First-principles data

Compound  Space group  System  Functional  Substitution energy [eV]
In2GaAlSb4  P-4m2, No. 115  B substituting for Ga, substitution level 1/4  r2SCAN  2.17